Relaxed structures from a DFT study of Ge on Ga's site at the As core of the 90° Shockley partial in GaAs (F-43m)

They can include metastable forms and reference structures, such as a clean host or a free molecule. Learned potentials proposed many of the starting structures, and made any amorphous part.

The defect in the dipole's cell (As288Ga287Ge, charge -3), relaxed in r2SCAN:
576
Lattice="19.6274 -19.6999 0.0151 21.968 19.6999 -0.0305 0 0 16.0337" pbc="T T T"
As 20.429 -16.826 0.01
Ga 22.715 -15.994 0.014
As 22.619 -13.536 0.014
Ga 17.988 -12.717 0.013
Ga 24.899 -12.672 0.01
As 10.974 -10.269 0.013
As 17.964 -10.254 0.013
As 24.873 -10.23 0.013
Ga 20.283 -9.434 0.016
Ga 27.173 -9.424 0.007
As 20.323 -6.978 0.019
As 27.193 -6.985 0.026
Ga 29.482 -6.165 0.043
Ga 8.594 -6.121 0.015
Ga 15.696 -6.144 0.01
Ga 22.64 -6.144 0.023
As 8.502 -3.661 0.019
As 15.823 -3.686 0.01
As 22.751 -3.695 0.034
As 29.543 -3.742 0.035
Ga 3.817 -2.867 0.011
Ga 18.184 -2.871 0.023
Ga 25.069 -2.852 0.04
As 18.52 -0.428 0.026
Ga 1.129 0.416 0.023
Ga 20.849 0.415 0.03
As 28.136 2.806 0.016
As 21.14 2.865 0.021
As 14.353 3.003 0.004
Ga 30.552 3.562 0.015
Ga 16.639 3.749 0.014
Ga 23.483 3.69 0.027
As 30.589 6.07 -0.007
As 16.71 6.183 0.009
As 23.585 6.152 0.012
Ga 32.923 6.93 -0.018
Ga 19.006 6.991 0.005
Ga 25.921 6.964 0.015
As 12.127 9.437 -0.012
As 19.025 9.438 -0.004
As 25.948 9.431 0
Ga 14.441 10.195 -0.005
Ga 21.325 10.263 -0.008
Ga 28.275 10.25 0
As 14.408 12.619 0
As 21.285 12.717 -0.021
As 28.247 12.719 -0.013
Ga 23.587 13.542 -0.018
Ga 31.851 -3.013 0.086
As 3.467 -0.414 0.082
As 25.331 -0.414 0.056
Ga 7.909 0.4 0.063
Ga 13.872 0.622 0.286
As 32.331 -0.627 0.374
Ga 11.633 0.615 1.317
As 34.631 -0.584 1.755
Ga 12.173 -6.056 1.946
As 12.234 -3.571 1.859
As 10.962 2.938 1.906
As 16.976 -16.824 2.003
Ga 19.273 -15.99 2.015
As 19.165 -13.534 2.014
As 26.042 -13.499 1.998
Ga 14.457 -12.756 2.011
Ga 21.468 -12.711 2.016
As 14.461 -10.269 2.008
As 21.438 -10.256 2.017
As 28.302 -10.247 2.002
Ga 30.607 -9.479 2.012
Ga 9.813 -9.402 2.022
Ga 16.793 -9.438 2.019
Ga 23.738 -9.417 2.022
As 30.601 -7.059 2.018
As 16.836 -6.968 2.028
As 23.773 -6.968 2.025
As 9.826 -6.904 2.014
Ga 32.906 -6.315 2.038
Ga 19.173 -6.153 2.027
Ga 26.076 -6.133 2.031
As 5.03 -3.672 2.023
As 19.296 -3.695 2.042
As 26.188 -3.689 2.034
Ga 35.115 -2.973 1.95
Ga 21.635 -2.858 2.042
Ga 14.675 -2.811 1.992
As 28.738 -0.416 2.034
Ga 39.302 0.421 1.97
As 31.701 2.77 2.046
As 4.235 2.874 2.003
As 17.712 2.863 2.018
As 24.628 2.868 2.034
Ga 34.137 3.55 1.977
Ga 20.02 3.693 2.026
Ga 27.021 3.651 2.038
Ga 6.487 3.759 1.967
Ga 13.204 3.829 1.978
As 27.084 6.131 2.019
As 34.095 6.062 1.98
As 13.264 6.25 2.005
As 20.128 6.151 2.011
Ga 29.438 6.918 2.015
Ga 8.698 7.023 1.956
Ga 15.575 6.985 2.01
Ga 22.442 6.979 2.014
As 15.582 9.418 2.008
As 22.474 9.44 2
As 29.462 9.417 2
Ga 17.872 10.246 1.997
Ga 24.791 10.267 2.001
As 17.829 12.69 1.98
As 24.763 12.73 1.991
Ga 20.116 13.525 1.98
Ga 27.081 13.565 1.995
As 20.018 15.974 1.965
Ga 22.293 16.815 1.972
As 21.988 19.272 1.983
As 32.902 -3.918 2.067
Ga 28.507 -2.865 2.057
Ga 7.347 -2.792 2.065
As 15.193 -0.4 2.073
As 21.915 -0.41 2.063
Ga 4.657 0.425 2.071
Ga 17.484 0.406 2.052
Ga 24.268 0.421 2.071
As 7.04 -0.336 2.21
Ga 31.097 0.366 2.184
As 11.745 -0.361 3.642
Ga 35.748 0.375 3.818
Ga 11.185 -2.752 3.919
As 38.14 -0.43 3.921
Ga 9.851 3.81 3.935
As 20.436 -16.824 4.018
Ga 22.724 -15.992 4.024
As 15.669 -13.553 4.01
As 22.617 -13.539 4.02
Ga 17.987 -12.724 4.016
Ga 24.905 -12.708 4.016
As 10.977 -10.272 4.02
As 17.967 -10.262 4.019
As 24.868 -10.261 4.02
Ga 13.296 -9.397 4.004
Ga 20.284 -9.437 4.021
Ga 27.161 -9.444 4.01
As 20.328 -6.981 4.026
As 27.169 -7.014 4.025
As 13.319 -6.905 3.987
Ga 29.464 -6.231 4.023
Ga 15.674 -6.114 4.031
Ga 22.641 -6.139 4.028
Ga 8.672 -6.008 4.025
As 29.507 -3.824 4.047
As 36.239 -3.755 3.978
As 22.77 -3.69 4.035
As 15.765 -3.647 4.045
As 8.699 -3.497 4.032
Ga 31.791 -3.024 4.042
Ga 3.79 -2.878 4.015
Ga 18.147 -2.855 4.041
Ga 25.093 -2.849 4.044
As 3.454 -0.421 4.021
Ga 1.135 0.419 4.001
As 35.408 2.83 3.968
As 14.276 2.876 3.968
As 21.144 2.868 4.031
As 7.569 3.003 3.997
Ga 16.578 3.678 4.014
Ga 23.488 3.698 4.033
Ga 37.729 3.681 3.968
As 16.681 6.132 4.011
As 30.595 6.075 4.04
As 9.843 6.242 3.951
As 23.594 6.163 4.018
Ga 32.931 6.926 3.993
Ga 12.134 7.031 4.009
Ga 18.983 6.96 4.013
Ga 25.931 6.982 4.015
As 19.011 9.413 3.999
As 12.128 9.455 4.012
As 25.969 9.456 4.003
Ga 14.442 10.205 4.019
Ga 21.311 10.248 4.002
Ga 28.303 10.29 3.998
As 14.422 12.624 4.026
As 21.271 12.703 3.988
As 28.307 12.779 3.992
Ga 16.685 13.503 3.986
Ga 23.573 13.53 3.99
As 23.466 15.985 3.979
Ga 18.859 16.82 3.958
As 18.474 -0.41 4.109
As 25.404 -0.41 4.061
Ga 14.041 0.399 4.06
Ga 20.813 0.417 4.075
As 28.154 2.81 4.062
Ga 30.569 3.571 4.076
Ga 27.793 0.335 4.157
As 31.455 -0.675 4.29
Ga 8.073 0.615 4.296
Ga 10.308 0.606 5.338
As 34.876 -0.462 5.896
Ga 39.269 0.412 5.942
As 10.937 2.931 5.915
As 16.954 -16.83 6.01
Ga 19.26 -16.001 6.019
As 19.157 -13.541 6.024
As 26.041 -13.496 6.033
Ga 14.491 -12.721 6.014
Ga 21.462 -12.718 6.026
As 21.432 -10.261 6.028
As 14.477 -10.246 6.006
As 28.308 -10.247 6.009
Ga 30.607 -9.454 6.028
Ga 9.814 -9.404 6.023
Ga 16.806 -9.43 6.021
Ga 23.732 -9.422 6.02
As 16.85 -6.969 6.02
As 23.766 -6.974 6.033
As 30.604 -7.031 6.037
As 9.825 -6.908 6.027
Ga 32.906 -6.265 6.037
Ga 19.185 -6.153 6.03
Ga 12.169 -6.059 6.011
Ga 26.069 -6.143 6.024
As 32.882 -3.852 6.046
As 5.005 -3.703 6.011
As 19.309 -3.7 6.03
As 26.178 -3.706 6.048
As 12.221 -3.569 6.012
Ga 21.649 -2.863 6.037
Ga 35.094 -2.916 5.971
Ga 7.308 -2.813 6.015
Ga 28.469 -2.826 6.025
As 21.954 -0.417 6.049
Ga 24.284 0.42 6.049
As 4.231 2.88 6.017
As 17.688 2.86 6.028
As 24.622 2.872 6.039
Ga 34.205 3.648 6.004
Ga 13.226 3.724 5.983
Ga 20.01 3.683 6.029
Ga 26.999 3.678 6.044
Ga 6.492 3.763 6.025
As 20.122 6.144 6.019
As 34.143 6.126 5.996
As 13.252 6.176 6.001
As 27.075 6.15 6.025
Ga 8.704 7.016 5.971
Ga 15.558 6.954 6.014
Ga 22.439 6.971 6.02
Ga 29.423 6.953 6.022
As 15.58 9.39 6.014
As 22.47 9.431 6.007
As 29.455 9.439 6.008
Ga 17.87 10.23 6.001
Ga 24.787 10.254 6.006
As 17.834 12.674 5.985
As 24.753 12.714 5.994
Ga 20.116 13.531 5.989
Ga 27.069 13.541 5.99
As 20.02 15.985 5.968
Ga 22.297 16.826 5.981
As 22 19.286 5.978
Ga 14.629 -2.783 6.071
As 29.009 -0.473 6.101
As 6.756 -0.401 6.098
Ga 4.478 0.416 6.058
Ga 17.297 0.416 6.104
Ga 32.548 0.352 6.138
As 31.887 2.77 6.067
As 14.905 -0.331 6.216
As 10.198 -0.386 7.644
Ga 10.811 -2.776 7.918
Ga 35.919 0.359 7.919
Ga 9.868 3.778 7.934
As 20.429 -16.825 8.027
Ga 22.716 -15.994 8.031
As 15.672 -13.54 8.023
As 22.62 -13.535 8.03
Ga 17.989 -12.716 8.03
Ga 24.899 -12.672 8.023
As 10.974 -10.268 8.03
As 17.965 -10.253 8.031
As 24.873 -10.23 8.026
Ga 13.304 -9.428 8.014
Ga 20.283 -9.433 8.033
Ga 27.173 -9.423 8.008
As 13.349 -6.95 7.994
As 20.324 -6.977 8.041
As 27.194 -6.984 8.024
Ga 29.483 -6.163 8.025
Ga 8.594 -6.121 8.032
Ga 15.696 -6.144 8.027
Ga 22.641 -6.143 8.04
As 36.246 -3.782 7.958
As 8.502 -3.661 8.035
As 15.823 -3.686 8.026
As 29.545 -3.74 8.032
Ga 3.817 -2.867 8.028
Ga 18.184 -2.871 8.039
Ga 25.072 -2.852 8.041
As 18.52 -0.428 8.042
As 38.239 -0.438 7.977
Ga 27.702 0.333 7.974
Ga 1.13 0.416 8.041
Ga 20.848 0.415 8.045
As 28.138 2.805 8.035
As 35.436 2.809 7.995
As 7.625 2.884 8.005
As 21.14 2.865 8.037
As 14.353 3.003 8.019
Ga 30.553 3.563 8.034
Ga 16.638 3.749 8.03
Ga 23.483 3.69 8.043
Ga 37.736 3.695 7.995
As 30.589 6.071 8.011
As 9.837 6.213 7.969
As 16.71 6.183 8.024
As 23.585 6.152 8.029
Ga 32.924 6.931 8
Ga 12.132 7.001 8.003
Ga 19.006 6.991 8.021
Ga 25.921 6.964 8.032
As 12.127 9.437 8.011
As 19.025 9.438 8.01
As 25.948 9.431 8.016
Ga 14.441 10.194 8.016
Ga 21.325 10.263 8.009
Ga 28.275 10.25 8.016
As 14.41 12.617 8.02
As 21.285 12.717 7.994
As 28.247 12.719 8.004
Ga 16.687 13.482 7.986
Ga 23.587 13.542 7.998
As 23.483 15.997 7.987
Ga 18.864 16.802 7.974
As 22.753 -3.694 8.051
Ga 31.854 -3.016 8.085
As 3.468 -0.414 8.1
As 25.337 -0.414 8.069
Ga 7.909 0.4 8.079
Ga 13.871 0.622 8.302
As 32.337 -0.63 8.39
Ga 11.633 0.613 9.334
As 34.637 -0.586 9.759
As 12.234 -3.571 9.876
As 10.962 2.937 9.922
As 16.977 -16.823 10.02
Ga 19.275 -15.988 10.032
As 19.167 -13.533 10.032
As 26.041 -13.499 10.013
Ga 14.457 -12.757 10.027
Ga 21.47 -12.71 10.033
As 14.461 -10.269 10.026
As 21.441 -10.254 10.035
As 28.299 -10.253 10.008
Ga 30.604 -9.504 10.042
Ga 9.813 -9.402 10.039
Ga 16.792 -9.438 10.037
Ga 23.743 -9.417 10.034
As 30.602 -7.06 10.035
As 16.835 -6.968 10.046
As 23.783 -6.968 10.047
As 9.825 -6.905 10.031
Ga 19.172 -6.152 10.046
Ga 12.172 -6.056 9.963
Ga 26.084 -6.12 10.013
As 5.03 -3.671 10.04
As 26.184 -3.682 10.049
Ga 35.128 -2.974 9.961
Ga 28.502 -2.873 10.041
Ga 14.675 -2.812 10.008
Ga 39.302 0.422 9.987
As 4.236 2.875 10.02
As 17.712 2.863 10.034
Ga 34.137 3.548 9.993
Ga 20.02 3.693 10.042
Ga 6.487 3.758 9.984
Ga 13.206 3.823 9.996
As 27.083 6.13 10.036
As 34.095 6.06 9.997
As 13.269 6.243 10.022
As 20.128 6.151 10.027
Ga 29.437 6.919 10.033
Ga 8.699 7.014 9.97
Ga 15.579 6.981 10.028
Ga 22.442 6.979 10.03
As 15.587 9.413 10.024
As 22.475 9.44 10.016
As 29.462 9.417 10.017
Ga 17.877 10.244 10.015
Ga 24.791 10.267 10.018
As 17.837 12.688 9.998
As 24.763 12.73 10.007
Ga 20.122 13.525 9.998
Ga 27.082 13.565 10.011
As 20.019 15.974 9.981
Ga 22.294 16.815 9.989
As 21.988 19.273 10.001
Ga 32.93 -6.31 10.064
As 32.912 -3.919 10.068
As 19.295 -3.695 10.058
Ga 21.634 -2.856 10.056
Ga 7.347 -2.792 10.082
As 15.193 -0.401 10.089
As 21.915 -0.409 10.078
As 28.74 -0.424 10.052
Ga 4.658 0.425 10.088
Ga 17.484 0.406 10.068
Ga 24.268 0.421 10.082
As 31.699 2.765 10.065
As 24.628 2.868 10.05
Ga 27.02 3.65 10.054
As 7.04 -0.336 10.227
Ga 31.1 0.358 10.195
As 11.745 -0.362 11.659
Ga 35.74 0.373 11.836
Ga 11.185 -2.753 11.936
As 38.135 -0.43 11.936
As 20.439 -16.821 12.035
Ga 22.728 -15.988 12.041
As 15.669 -13.553 12.027
As 22.621 -13.533 12.037
Ga 17.987 -12.724 12.033
Ga 24.912 -12.704 12.033
As 10.976 -10.274 12.036
As 17.968 -10.262 12.035
As 24.875 -10.25 12.037
Ga 27.182 -9.469 12.027
Ga 13.295 -9.398 12.021
Ga 20.286 -9.437 12.038
As 20.33 -6.98 12.043
As 27.168 -7.011 12.042
As 13.317 -6.905 12.004
Ge 29.471 -6.22 12.04
Ga 15.671 -6.114 12.047
Ga 22.644 -6.136 12.045
Ga 8.672 -6.008 12.042
As 36.24 -3.754 11.995
As 8.699 -3.497 12.049
Ga 3.79 -2.878 12.032
As 3.454 -0.421 12.039
Ga 1.136 0.421 12.018
As 35.407 2.828 11.984
As 14.278 2.871 11.985
As 21.144 2.868 12.048
As 7.569 3.003 12.014
Ga 16.579 3.675 12.031
Ga 23.487 3.698 12.049
Ga 37.729 3.681 11.985
Ga 9.852 3.807 11.951
As 16.685 6.129 12.028
As 9.844 6.239 11.968
As 23.594 6.163 12.034
Ga 32.93 6.924 12.011
Ga 12.138 7.016 12.026
Ga 18.986 6.958 12.03
Ga 25.931 6.983 12.032
As 12.139 9.443 12.029
As 19.014 9.412 12.016
As 25.969 9.456 12.02
Ga 14.454 10.195 12.036
Ga 21.314 10.248 12.019
Ga 28.303 10.29 12.015
As 14.437 12.616 12.044
As 21.275 12.703 12.005
As 28.307 12.779 12.008
Ga 16.699 13.504 12.003
Ga 23.576 13.531 12.007
As 23.465 15.985 11.996
Ga 18.861 16.82 11.975
As 29.528 -3.801 12.068
As 22.768 -3.688 12.051
As 15.764 -3.647 12.062
Ga 31.848 -3.027 12.056
Ga 18.146 -2.855 12.058
Ga 25.088 -2.845 12.061
As 18.474 -0.41 12.125
As 25.401 -0.408 12.077
Ga 14.042 0.395 12.077
Ga 20.813 0.418 12.091
As 28.153 2.806 12.078
Ga 30.567 3.568 12.094
As 30.594 6.073 12.056
Ga 27.789 0.33 12.175
As 31.439 -0.697 12.299
Ga 8.074 0.614 12.313
Ga 10.308 0.605 13.355
As 34.869 -0.463 13.917
As 10.937 2.93 13.933
As 16.954 -16.83 14.026
Ga 19.26 -16 14.036
As 19.158 -13.541 14.04
Ga 14.489 -12.723 14.031
Ga 21.464 -12.717 14.043
As 21.434 -10.259 14.044
As 28.305 -10.253 14.036
As 14.476 -10.248 14.022
Ga 30.604 -9.48 14.033
Ga 9.813 -9.405 14.04
Ga 16.805 -9.431 14.037
Ga 23.736 -9.423 14.042
As 16.848 -6.97 14.036
As 23.774 -6.974 14.044
As 9.824 -6.909 14.043
Ga 32.929 -6.255 14.043
Ga 19.182 -6.153 14.045
Ga 12.168 -6.059 14.028
As 5.005 -3.703 14.028
As 19.308 -3.7 14.046
As 12.221 -3.57 14.029
Ga 35.103 -2.914 13.993
Ga 7.308 -2.813 14.032
Ga 39.263 0.412 13.959
As 4.231 2.88 14.034
As 17.688 2.859 14.046
Ga 34.2 3.641 14.021
Ga 13.228 3.718 13.999
Ga 20.011 3.682 14.046
Ga 6.493 3.762 14.042
As 20.123 6.144 14.037
As 34.141 6.121 14.013
As 13.256 6.168 14.017
As 27.075 6.15 14.04
Ga 8.706 7.006 13.99
Ga 15.561 6.95 14.031
Ga 22.439 6.97 14.037
Ga 29.423 6.953 14.038
As 15.585 9.387 14.033
As 22.471 9.431 14.025
As 29.455 9.438 14.025
Ga 17.875 10.229 14.018
Ga 24.788 10.254 14.023
As 17.841 12.674 14.002
As 24.754 12.714 14.011
Ga 20.121 13.532 14.006
Ga 27.069 13.541 14.007
As 20.019 15.986 13.986
Ga 22.297 16.827 13.998
As 21.997 19.287 13.993
As 26.04 -13.496 14.051
As 30.605 -7.033 14.054
Ga 26.075 -6.131 14.076
As 32.889 -3.849 14.077
As 26.169 -3.701 14.067
Ga 21.647 -2.862 14.056
Ga 14.629 -2.784 14.089
Ga 28.456 -2.832 14.083
As 28.996 -0.478 14.124
As 6.756 -0.401 14.115
As 21.953 -0.417 14.065
Ga 4.478 0.416 14.074
Ga 17.297 0.416 14.121
Ga 24.282 0.42 14.068
As 31.882 2.758 14.08
As 24.621 2.872 14.055
Ga 26.997 3.678 14.06
As 14.905 -0.332 14.234
Ga 32.53 0.333 14.151
As 10.198 -0.386 15.662
Ga 10.811 -2.776 15.936
Ga 35.912 0.355 15.945
As 15.672 -13.542 16.04
Ga 13.304 -9.428 16.03
As 13.349 -6.95 16.01
As 36.245 -3.781 15.982
As 38.235 -0.437 15.995
Ga 27.693 0.335 15.997
As 35.433 2.808 16.012
As 7.625 2.884 16.022
Ga 37.733 3.694 16.011
Ga 9.868 3.778 15.952
As 9.837 6.213 15.989
Ga 12.132 7.001 16.013
Ga 16.685 13.484 15.996
As 23.483 15.997 16.004
Ga 18.863 16.803 15.993
